DFT results

r2SCAN meta-GGA run on ScNbGe in P4/nmm, tetragonal finished: modulus of rigidity = 44 GPa, elastic modulus (E) = 117 GPa